With r²SCAN with HSE06 band edges, we obtain for Mn on C's site in 3C-SiC [F-43m] (remark: this method missed its lab check on levels) a zero-phonon energy for hole capture at a centre of charge +1 of 1.42 eV, a structural relaxation energy after a defect of charge +1 captures a hole of 0.66 eV, a mean energy of the phonons coupled to hole capture by a centre of charge +1 of 51 meV, a lower bound on the Huang–Rhys factor S for hole capture in charge state +1 of 13.0, a crossing-point barrier for nonradiative multiphonon hole capture by the center in charge state +1 of 0.22 eV and an emission linewidth at 300 K for hole capture by the +1 charge state of 0.50 eV.
Calculations on Zr-site Co (CoZr) in baddeleyite (ZrO<sub>2</sub>) with r²SCAN with HSE06 band edges (remark: this method missed its lab check on levels) yield a ZPL of the conduction-band-to-defect transition (initial charge state -1) of 2.80 eV, a Franck–Condon shift for electron capture at charge -1 of 0.95 eV, a mean energy of the phonons coupled to electron capture by a center of charge -1 of 59 meV, a lower bound on the Huang–Rhys factor S for electron capture in charge state -1 of 16.1, a classical electron capture barrier ΔE<sub>b</sub> (initial charge -1) of 0.89 eV and a PL band width W(300 K) for electron capture by the -1 state of 0.62 eV.